First-principles data

Pd₂Se₃ (R-3m), 2 GPa by HSEsol -> N(E) within ~0.2 eV of E_F 0.426 states/eV per atom
ordered Sn₀.₂₅Ge₀.₇₅ (I-42d) by HSE06 (remark: doubtful: it includes the strain energy of another functional's geometry) -> formation energy per atom 0.03 eV atom⁻¹
Ge₂Ga₂Te₅ (P-3m1), biaxially strained by +0.5% in the (0001) plane by optB88-vdW -> N(E) within ~0.2 eV of E_F 0.340 states/eV per atom
VMo₅Sn₂ (P-4m2) by TM -> N(E) within ~0.2 eV of E_F 0.585 states/eV per atom
Sr₂IrPtGa₄ (Amm2), (001)-plane biaxial strain: +1.5%, cell clamped out of plane by PBEsol -> N(E) within ~0.2 eV of E_F 0.436 states/eV per atom, strain energy 5.096 meV per atom, mean in-plane stress (negative in compression) 2.695 GPa
Nb2SbO7F (Cmmm), +3% biaxial strain in the (001) plane, other dimensions held by HSE06 -> computed lowest direct bandgap 3.131 eV, strain energy 35.02 meV per atom, mean in-plane stress (negative in compression) 14.86 GPa
Mg₂Hg₂S₃Te (R3m) by MACE-MPA-0+D3(BJ) (machine-learned potential) -> frequency of the lowest Γ-point optical mode (negative values denote imaginary frequencies) 20.77 cm-1
Mn3Ge (P63/mmc), +1.6% uniaxial strain along [1-100] by PBEsol -> total magnetic moment per atom 1.12 μ_B/atom; vs experiment: unstrained Mn3Ge (D0_22, I4/mmm): saturation moment per atom = 0.23 μB (298 K, composition Mn3.4Ge)
ScAsS₄ (I-4) by PBEsol -> volume 23.4 Å3/atom
CaCu₂Al (R-3m) by PBEsol (remark: without LO-TO splitting) -> highest Γ-point phonon frequency 342 cm-1
CsRb₂Au₃Sb₂ (R-3m) by PBEsol -> second-order elastic constant C13 14.71 GPa, second-order elastic constant C33 40.68 GPa, second-order elastic constant C44 11.25 GPa, median ħω of optical transitions 2.759 eV, Voigt-Reuss-Hill Poisson ratio ν_VRH 0.295, polycrystalline longitudinal sound velocity 2.118 km s⁻¹
TiSn₂S₂Te₂Se₂ (C2/m), biaxially strained by -2% in the (100) plane by r2SCAN+D3(BJ) -> N(E) within ~0.2 eV of E_F 0.265 states/eV per atom, strain energy 3.692 meV per atom, mean in-plane stress (negative in compression) -1.087 GPa
ZrW₂C₃ (Immm), constrained to the ZrTa₂C₃ lattice by PBEsol -> N(E) within ~0.2 eV of E_F 0.471 states/eV per atom
RuVO₃ (R-3) by PBEsol -> volume 9.9 Å3/atom
ordered HfS₀.₂Se₁.₈ (P3m1) by r2SCAN+D3(BJ) -> bulk modulus B_0 35 GPa
Sb4Te3 (R-3m), -0.75% biaxial strain in the (0001) plane by r2SCAN+D3(BJ) -> strain energy 0.872 meV per atom, mean in-plane stress (negative in compression) -0.586 GPa
Li₃NbS₂Se₂ (Cmm2), biaxially strained by -0.8% in the (100) plane by r2SCAN -> volume 28.7 Å3/atom
MnNiGa4 (P4/mmm) by BEEF-vdW -> formation energy per atom -0.20 eV atom⁻¹
Ga2AlP3 (Cm), +1% biaxial strain in the (010) plane by r2SCAN -> volume 20.6 Å3/atom
YPt₂B₂C (I4/mmm), [001] axis strained by +2%, remaining dimensions unchanged by r2SCAN -> N(E) within ~0.2 eV of E_F 0.350 states/eV per atom, strain energy 6.058 meV per atom, applied uniaxial stress (σ > 0 for tension) 7.442 GPa
beta-MoSi₂, -1% uniaxial deformation along [11-20] by PBEsol -> E_onset (α = 10 μm⁻¹) 1.222 eV, reflectivity R(λ = 589 nm) 55.45 %, refractive index at 589 nm 5.098, k at 589 nm 2.930, refractive index at 193 nm 2.158, k at 193 nm 3.681; vs experiment: unstrained MoSi2 (C11b, I4/mmm): refractive index = 4.734 (single crystal, at 590.4 nm, in the basal plane, ellipsometry)
CaPbF6 (R-3) by r2SCAN (remark: doubtful) -> harmonic mean of the directional hole effective masses 7.545 m0
Fe₅Co₆In (Immm), biaxially strained by +1.6% in the (001) plane by PBEsol -> cell length a 4.081 Å, lattice parameter b 5.844 Å, length of lattice vector c 11.91 Å, density 8.741 g cm⁻³, average nearest-neighbor distance 2.407 Å, minimum first-shell coordination distance d_min of Fe 2.369 Å
Ta₅WCr₄ (P4/mmm), 3 GPa by r2SCAN -> N(E) within ~0.2 eV of E_F 0.934 states/eV per atom